First-principles data

According to DFT-LDA, InTe₃Tl (space group R3m, No. 160) has a density of states within about 0.2 eV of the Fermi level of 0.481 states/eV per atom, a shear modulus (Hill average) of 10.97 GPa, a Young's modulus (Hill average) of 30.66 GPa, an elastic constant C11 of 74.00 GPa, an elastic constant C12 of 36.22 GPa and an elastic constant C13 of 39.54 GPa.